{"formula": "Cu2SiS3", "sg": "#144", "xc": "DFT (r2SCAN)", "energy of formation [eV/atom]": -0.55}
{"formula": "CuMg4O5", "sg": "#5", "xc": "r²SCAN+U", "net moment [μB/atom]": 0.00}